DFT results

formula  symmetry  functional  result  expt.
rhombohedral BaSrCe2O6  R3  r2SCAN  ρ 5.68 g/cc; signed distance to the hull of all other phases (positive above) 59 meV/atom; energy of cohesion 6.26 eV/atom  -
Li9Rh7B4  Cmmm  r2SCAN  ρ 5.95 g/cc; signed distance to the hull of all other phases (positive above) 68 meV/atom; energy of cohesion 4.19 eV/atom; N(EF) 0.22 per eV per atom  -
antiperovskite Mn3ZnN  Pm-3m  r2SCAN  ρ 6.59 g/cc  -
monoclinic Pb3(PO4)2  C2  r2SCAN+rVV10  ρ 7.69 g/cc; signed distance to the hull of all other phases (positive above) -16 meV/atom; energy of cohesion 5.12 eV/atom  Pb3(PO4)2 (low-temperature monoclinic, C2/c): density 7.38 g/cm³ (single crystal, directly measured density)
hexagonal LaCd3As3  P6_3/mmc  r2SCAN  ρ 6.27 g/cc; signed distance to the hull of all other phases (positive above) -15 meV/atom; energy of cohesion 2.94 eV/atom  -
tetragonal SrCu2O2  I-42d  r2SCAN  ρ 4.75 g/cc; energy of cohesion 4.52 eV/atom  SrCu2O2 (I41/amd): density 5.54 g/cm³ (single crystal, X-ray density, X-ray diffraction)
orthorhombic K2Pt3S4  Fddd  PBEsol  ρ 6.27 g/cc  -
trigonal Re3PtB5  P3m1  PBE  ρ 14.43 g/cc; signed distance to the hull of all other phases (positive above) 174 meV/atom; energy of cohesion 6.92 eV/atom; N(EF) 0.49 per eV per atom  -
monoclinic Sr2CdUO6  P2_1/c  r2SCAN+U  ρ 6.87 g/cc; signed distance to the hull of all other phases (positive above) 4 meV/atom  -
TaBr4  C2/m  r2SCAN+rVV10  ρ 5.81 g/cc; signed distance to the hull of all other phases (positive above) 3 meV/atom; energy of cohesion 3.89 eV/atom  TaBr4 (phase not stated): density 5.77 g/cm³
rhombohedral Co2CrAsO6  R3  r2SCAN+U  ρ 5.83 g/cc  -
orthorhombic Ti2MoB4  Pmmn  r2SCAN  ρ 5.82 g/cc; energy of cohesion 6.57 eV/atom; N(EF) 0.232 per eV per atom  -
monoclinic NbAs2  C2/m  r2SCAN+rVV10  ρ 7.44 g/cc; signed distance to the hull of all other phases (positive above) -90 meV/atom; energy of cohesion 4.93 eV/atom; N(EF) 0.07 per eV per atom  density 7.41 g/cm³ (monoclinic)
tetragonal PbVO3  P4/nmm  r2SCAN  ρ 6.61 g/cc; signed distance to the hull of all other phases (positive above) 159 meV/atom; energy of cohesion 5.20 eV/atom; N(EF) 0.30 per eV per atom  -
double perovskite Ba2HoRuO6  -  r2SCAN  ρ 7.31 g/cc; signed distance to the hull of all other phases (positive above) -74 meV/atom  -
tetragonal AgAc2O4  I4/mmm  r2SCAN  ρ 8.94 g/cc; energy of cohesion 5.75 eV/atom; N(EF) 0.083 per eV per atom  -
tetragonal CoIn3  P4_2/mnm  r2SCAN  ρ 8.17 g/cc; energy of cohesion 2.99 eV/atom; N(EF) 0.23 per eV per atom  -
cubic FeCoBe4  F-43m  r2SCAN  ρ 4.86 g/cc; signed distance to the hull of all other phases (positive above) 2 meV/atom; energy of cohesion 4.32 eV/atom; N(EF) 0.35 per eV per atom  -
monoclinic Hg2P2Se5S  Cc  r2SCAN+rVV10  ρ 5.89 g/cc; signed distance to the hull of all other phases (positive above) 3 meV/atom; energy of cohesion 2.72 eV/atom  -
Y3AsTe2Cl2  Immm  r2SCAN+rVV10  ρ 4.52 g/cc; energy of cohesion 4.97 eV/atom  -
tetragonal ScMn2Ga3  P4/mmm  r2SCAN  ρ 6.46 g/cc; signed distance to the hull of all other phases (positive above) 69 meV/atom; energy of cohesion 3.50 eV/atom; N(EF) 0.42 per eV per atom  -
rhombohedral Fe4Co3Ge  R-3m  PBE  ρ 8.41 g/cc; signed distance to the hull of all other phases (positive above) 16 meV/atom; energy of cohesion 4.90 eV/atom; N(EF) 0.41 per eV per atom  -
CsFeF4  Cmcm  PBE  ρ 3.49 g/cc; signed distance to the hull of all other phases (positive above) 18 meV/atom; energy of cohesion 4.15 eV/atom  -
orthorhombic SiP2  Pmc2_1  r2SCAN+rVV10  ρ 2.34 g/cc; signed distance to the hull of all other phases (positive above) 27 meV/atom; energy of cohesion 4.11 eV/atom  -